First-principles data

1. Sc5Ru4Rh (space group P4/mmm), (110) surface, 4.5 Å film: HISS electronic density of states near the Fermi level (within about 0.2 eV) 0.487 states/eV per atom
2. Mg2Pd4Sn3 (space group C2/m): PBEsol electronic density of states near the Fermi level (within about 0.2 eV) 0.349 states/eV per atom
3. rhombohedral Ca4RhAg3 (space group R-3m, no. 166): LDA electronic density of states near the Fermi level (within about 0.2 eV) 0.484 states/eV per atom
4. (1 0 0) orthorhombic HfTi2C surface (space group Cmmm, no. 65), 6.9 Å thick film: mBEEF electronic density of states near the Fermi level (within about 0.2 eV) 1.035 states/eV per atom
5. LaYGa2 (space group P4/mmm), (110) surface, 5.1 Å film: r²SCAN+SOC electronic density of states near the Fermi level (within about 0.2 eV) 0.778 states/eV per atom
6. (0 1 0) monoclinic MoRuNi surface (space group P21/m, no. 11), 4.2 Å thick film: HSE06 electronic density of states near the Fermi level (within about 0.2 eV) 0.727 states/eV per atom
7. TiNbFe4 (space group P-3m1), (10-10) surface, 8.1 Å film: r2SCAN (remark: doubtful) electronic density of states near the Fermi level (within about 0.2 eV) 0.922 states/eV per atom, spin polarization near the Fermi level -14.99 %, highest spin moment of any atom 2.723 Bohr magnetons
8. VIrCuGa (space group F-43m): BEEF-vdW electronic density of states near the Fermi level (within about 0.2 eV) 0.360 states/eV per atom, average v_F 1.590 10⁵ m/s
9. TiVCrMn (space group P4mm), (110) surface, 8.2 Å film: vdW-DF2 (remark: doubtful: the cells may be in different spin or electronic states, so their differences needn't come from the stated change) electronic density of states near the Fermi level (within about 0.2 eV) 1.351 states/eV per atom
10. (1 0 0) tetragonal BaCu2P2 surface (space group P4/nmm, no. 129), 4.2 Å thick film: PBEsol electronic density of states near the Fermi level (within about 0.2 eV) 0.460 states/eV per atom
11. Hf2Zr3N5 (space group I4/mmm), (001) surface, 11.3 Å film: r2SCAN electronic density of states near the Fermi level (within about 0.2 eV) 0.326 states/eV per atom
12. cubic VMnCoSi (space group F-43m, no. 216): PBEsol electronic density of states near the Fermi level (within about 0.2 eV) 0.873 states/eV per atom, average v_F 1.861 10⁵ m/s, spin polarization near the Fermi level 76.12 %, Hill shear modulus 94.22 GPa, VRH Young's modulus 252.2 GPa, second-order elastic constant C11 333.1 GPa